First-principles data

PBEsol on HSE06 geometries run on tetragonal SrTiO₃ (I4/mcm), rhodium at the titanium position, charge 0, spin 1/2, about C1 symmetry, nucleus: Sr with 12 O at 2.64 to 2.88 Å, 3.36 Å from the atom with the most spin (remark: some of the distortion may be the host's own; the isotropic part lacks core polarization) finished: isotropic ⁸⁷Sr hyperfine coupling constant = -0.73 MHz, ⁸⁷Sr anisotropic hyperfine coupling b (A∥ = a + 2b) = -0.24 MHz